First-principles data

At the SCAN level, Se incorporated on the N sublattice (Se$_{\mathrm{N}}$) (next to 1 Al and 3 Ga) in Ga$_{3}$AlN$_{2}$P$_{2}$ in P3m1, No. 156 (site fraction 1/8) (remark: doubtful: it includes the strain energy of another functional's geometry) shows a substitution energy E$_{sub}$ of 0.60 eV.